r2SCAN meta-GGA gives Heusler Ni₂TiIn a mean atomic volume of 13.9 Å3/atom.

r2SCAN meta-GGA predicts that RbBaGdH6 (Imm2) has a total magnetic moment per atom of 0.00 Bohr magnetons per atom.

r2SCAN+U gives LiFe₂TiO₆ (No. 1) a formation enthalpy of -2.14 eV atom⁻¹.

HSE06 hybrid DFT gives Cs3Sn2I3Cl4 (I4/mmm) a mean atomic volume of 42.1 Å3/atom.

DFT (PBEsol) predicts that Li₅Hg₂As₃Se₁₂ (No. 82) has a density of 5.04 g/cm^3.

r2SCAN meta-GGA gives La₃Pd₃SbP₂ (No. 186) a computed energy band gap of 0.00 eV.

DFT (PBE) gives LaNi₁₂B₆ (No. 166) a density of 7.66 g/cm^3, a signed distance to the hull of all other phases (positive above) of -60 meV/atom, an atomization energy per atom of 5.60 eV atom⁻¹ and a density of states at the Fermi level of 0.54 per eV per atom.

r2SCAN meta-GGA gives LuRuO₄ (No. 29) a current spin polarization along the optimal direction of 0.0 %, a maximum altermagnetic splitting ΔE_max of 0.00 eV, an average altermagnetic spin splitting of 0.000 eV and a stabilization energy of the best altermagnetic state over the best non-altermagnetic state of -1.6 meV per magnetic atom.

r2SCAN+U gives Li4Fe3AlO8 (R-3m) a formation enthalpy of -2.19 eV atom⁻¹.

HSEsol gives CsBi₂Br₇ (No. 62) a mean atomic volume of 35.6 Å3/atom.

r2SCAN+U gives Rb₄Mn₃Cl₁₂ (No. 229) a largest atomic magnetic moment of 4.05 μB, a saturation magnetization of 0.30 T, a magnitude of the spin polarisation P at the Fermi energy of 100 % and an energetic preference for ferromagnetism over the lowest-lying alternative ordering of 11 meV per magnetic atom.

r2SCAN+rVV10 predicts that Au₂BrCl (No. 35) has a mean atomic volume of 26.0 Å3/atom.